First-principles data

Q: What does r2SCAN give for NiYP2 (#119)?
A: The density of electronic states g(E) within roughly 0.2 eV on either side of the Fermi level is 0.310 states/eV per atom and the average band velocity magnitude at E_F is 6.214 10⁵ m/s.

Q: What does r2SCAN give for the (11-20) surface of LiSrZnF6 (P312) (5.1 Å film)?
A: The density of electronic states g(E) within roughly 0.2 eV on either side of the Fermi level is 1.023 states/eV per atom.

Q: What does HSE06 give for the (001) surface of YLaGe3 (#63) (4.0 Å thick film)?
A: The density of electronic states g(E) within roughly 0.2 eV on either side of the Fermi level is 0.550 states/eV per atom.

Task: estimate the r2SCAN result for the (101) surface of VMo4Ge3 (I4/mcm) (10.9 Å film).
Answer: density of electronic states g(E) within roughly 0.2 eV on either side of the Fermi level 0.681 states/eV per atom

Q: What does r2SCAN give for the (100) surface of TaYGe (#129) (4.0 Å thick film)?
A: The density of electronic states g(E) within roughly 0.2 eV on either side of the Fermi level is 1.109 states/eV per atom.

Task: estimate the BLYP result for the (001) surface of In2Ti4C (#141) (12.7 Å thick film).
Answer: density of electronic states g(E) within roughly 0.2 eV on either side of the Fermi level 1.074 states/eV per atom

Task: estimate the r2SCAN result for the (111) surface of Ni3Sb (#221) (4.2 Å thick film) (remark: doubtful: the average over energy may be far from the value at the Fermi level itself, and can even change the other way).
Answer: density of electronic states g(E) within roughly 0.2 eV on either side of the Fermi level 1.162 states/eV per atom

Q: What does r²SCAN+rVV10 give for the (010) surface of Ag2NiGaF8 (Cmmm) (3.7 Å film)?
A: The density of electronic states g(E) within roughly 0.2 eV on either side of the Fermi level is 0.304 states/eV per atom and the maximum spin magnetic moment on a single atom is 1.495 μB.

Task: estimate the HSE06 result for Mn2AsSb (P-6m2).
Answer: density of electronic states g(E) within roughly 0.2 eV on either side of the Fermi level 0.247 states/eV per atom, spin polarization around the Fermi energy 59.44 % and maximum spin magnetic moment on a single atom 4.240 μB

Task: estimate the HSE06+D3(BJ) result for Ta2Se (P4/nmm).
Answer: density of electronic states g(E) within roughly 0.2 eV on either side of the Fermi level 0.515 states/eV per atom

Task: estimate the r2SCAN result for Ir2HfSc2 (#164).
Answer: density of electronic states g(E) within roughly 0.2 eV on either side of the Fermi level 0.550 states/eV per atom

Task: estimate the r²SCAN+SOC result for SnInSb (#160).
Answer: density of electronic states g(E) within roughly 0.2 eV on either side of the Fermi level 0.412 states/eV per atom